Computed values

formula; symmetry; system; functional; remark; result
ScZr2In; P4/mmm, No. 123; -; r²SCAN; -; average vacancy-set energy 2.04 eV
Sc2CoIn; P4/mmm, No. 123; -; r²SCAN; -; ΔE_f -0.5 eV atom⁻¹
Be2Sn2AsP3; C2; N on P's site; the study of a defect (r²SCAN, against HSE06's band edges); -; "defect formation enthalpy at mid-gap E_F under the growth conditions most favourable to the defect 2.52 eV; formation energy of the defect on its preferred site (Fermi level at midgap, most favourable chemical potentials) 2.52 eV"
V2SiO5; I4_1/amd, No. 141; -; HSE; -; atomic volume 11 Å^3/atom
Y2OBr2; C2/m, No. 12; -; vdW-DF3-opt2; -; "density 4.67 g/cm^3; density of states at the Fermi level 0.45 per eV per atom"
Zr2MoIn(110) surface; Fm-3m, No. 225; -; RPBE; -; N adsorption energy (RPBE) -2.22 eV
K2TiO3; Cmcm, No. 63; -; HSE; -; computed bandgap 5.3 eV
Ag2CuSbTe4; I-4, No. 82; -; HSE; without spin-orbit coupling; computed bandgap 0.1 eV